## orthorhombic Ba₂Nb₂O₇ (space group Cmc2₁, orthorhombic), C-on-O substitution, site 4a at 0 0.4 0.28
r²SCAN with HSE06 band edges results
remark: further charges may be stable
unpaired-electron count n_unp at a net charge of +4: 0.00
unpaired-electron count n_unp at a net charge of +3: 1
unpaired-electron count n_unp at a net charge of +2: 0.00
unpaired-electron count n_unp at a net charge of -2: 0.00

## monoclinic ordered Sc₀.₁₂₅Ga₀.₈₇₅N (space group Cm, monoclinic), Ga-on-N antisite defect, site 2a at 0.69 0 0.0, in the growth that favours it most
r²SCAN with HSE06 band edges results
remark: further charges may be stable
formation energy at the VBM for charge state -2: 10.58 eV

## monoclinic strontium dialuminate (space group C2/c, monoclinic), F-on-O substitution, site 4e at 0 0.47 0.25, in the growth that favours it most
r²SCAN with HSE06 band edges results
remark: further charges may be stable
formation energy at the VBM for charge state +1: -2.81 eV
formation energy at the VBM for charge state -1: 7.39 eV

## cubic Cl₂Hg₃Se₂ (space group I2₁3, cubic), Se vacancy, in the growth that favours it most
r²SCAN+rVV10 with HSE06 band edges results
remark: further charges may be stable
formation energy at the VBM for charge state +2: -1.98 eV
formation energy at the VBM for charge state 0: 1.05 eV
formation energy at the VBM for charge state -1: 3.64 eV
formation energy at the VBM for charge state -2: 6.06 eV